TASK gives LiSr2Fe2N3 in C2/c a largest spin moment on one atom of 3.061 μB.

AK13 predicts that CrAuF6 in R-3 has a largest spin moment on one atom of 2.607 μB.

rMS-RPBEl gives a double perovskite Ca2CoTeO6(010) slab (5.6 Å thick film) a largest spin moment on one atom of 2.677 μB.

r2SCAN gives Tl2CrFeF6 in I4/mmm, #139 a largest spin moment on one atom of 3.744 μB.